Computed values

hydroxylated (-111) face of monoclinic-phase HfO2 bearing 2.3 terminal and 2.3 bridging OH groups per square nanometer, surface Hf atom (bonded to 6 O, and to O of the adsorbate; 1.9 Å below the adsorbate-free surface's top heavy atom; one of 4 alike) beside intact adsorbed Cr(CO)6, surface coverage 0.76 nm⁻²
functional: r2SCAN ΔSCF on r2SCAN+rVV10 geometries
remark: its lab check passed, but had no case like this; its calibration, in a metal, may not carry over; a bond of the surface opens; less sure, as electrons probably drifted into a level that the hole pulls down; less sure for a transition metal in a compound
Hf 4f7/2 BE (vs. E_vac of the adsorbate-free surface, one-point calibration to experiment): 21.41 eV